According to r2SCAN on HSE06 geometries, Hf on Al's site in θ-Al2O3 in C2/m (charge 0, spin 1/2, on the Al site with 6 O at a mean 1.93 Å, about Cs symmetry, nucleus: O with 3 Al at 1.80 to 1.99 Å and 1 Hf at 2.25 Å, 2.25 Å from the atom with the most spin, mean of 2 alike) (remark: in a test radical the isotropic part was over 25% off the all-electron value) has a ¹⁷O A_iso of -15.7 MHz and an anisotropic ¹⁷O hyperfine coupling constant b (A∥ = a + 2b) of -1.41 MHz.
At the HSE06 level, the titanium-nitrogen pair (Ti_Mg–N_O) in rock-salt magnesium oxide (charge -1, spin 1, about C2 symmetry, nucleus: O with 5 Mg at 2.05 to 2.11 Å and 1 Ti at 2.20 Å, 2.2 Å from the atom with the most spin) shows a ¹⁷O A_iso of 0.57 MHz, an anisotropic ¹⁷O hyperfine coupling constant b (A∥ = a + 2b) of -1.59 MHz, a quadrupolar coupling constant χ of oxygen-17 of -0.51 MHz, an asymmetry parameter η of 0.34, a site spin magnetisation (Voronoi-cell integration) of 0.033 electrons and a p-projected spin magnetization within the atom's PAW sphere of 0.005 electrons.